Simulation summary

We ran LDA on a neutral Va_Pt center (site 2 of 3) in orthorhombic AuPt5Mg2 (No. 55) (supercell size: 32 atoms, reference: pure elements) (remark: doubtful: it includes the strain energy of another functional's geometry) and found that its E_f is 2.06 eV.
We ran r2SCAN on monoclinic InTl5Au6Ba2 (No. 6) and found that its formation energy per atom is -0.41 eV per atom.
When a neutral Va_Cu center (7-fold site) in monoclinic Al2Cu9Sc (No. 12) (cell size N_atoms = 36) is calculated with HSE06 (remark: doubtful: a label or description may not fit the structure that was computed), the electronic density of states near the Fermi level (within about 0.4 eV) is 0.346 states/eV per atom.
We ran rMS-RPBEl on a monoclinic AuSrSbSe3(010) slab (No. 11) (8.0 Å thick film) and found that its CBM depth below vacuum is 3.78 eV.
We ran TM on a hexagonal Co3Cr(0001) slab (No. 194) (7.8 Å thick film) (remark: doubtful) and found that its electronic density of states near the Fermi level (within about 0.2 eV) is 0.899 states/eV per atom, its near-E_F spin polarization is -85.03 % and its largest single-site spin moment (m_max) is 2.478 Bohr magnetons.
We ran r2SCAN on triclinic Hf3Te (No. 1) and found that its lattice parameter a is 5.595 Å, its unit-cell parameter b is 8.410 Å and its c-axis length is 8.410 Å.
We ran LDA on a N_O center in a sheet of Sn2CdO2Br2 (x_N = 10%) and found that its total magnetic moment per cell is 1 Bohr magnetons and its largest single-site spin moment (m_max) is 0.313 Bohr magnetons.
We ran HSE06 on a monoclinic SnTiS4(001) slab (No. 14) (9.1 Å thick film) and found that its computed band gap is 0.87 eV.
When a monoclinic InSbTe4(100) slab (No. 12) (11.1 Å thick film) is calculated with PBEsol, the computed band gap is 0.00 eV.
When a monoclinic Zn2Au5(001) slab (No. 15) (11.0 Å thick film) is calculated with HSE12, the computed band gap is 0.00 eV.
We ran MACE-MPA-0 (machine-learned potential) on triclinic CdSbAsO5 (No. 2) and found that its volume is 15.3 A^3/atom.
We ran HSEsol on an orthorhombic SnAg2Se3(010) slab (No. 36) (11.0 Å thick film) and found that its CBM depth below vacuum is 4.63 eV.